DFT results

DFT (r2SCAN) gives Cr$_2$CaSe$_4$ (space group P2/m) a calculated band gap of 0.66 eV.
DFT (r2SCAN) predicts that ZnPt$_2$Nb (space group P4/mmm) has a calculated band gap of 0.00 eV.
hybrid DFT (HSE06) gives Sr$_2$TeBrCl (space group C2/m) a calculated band gap of 3.72 eV.
DFT (r2SCAN) gives Pt$_2$PdY$_2$ (space group P4/mbm) a calculated band gap of 0.00 eV.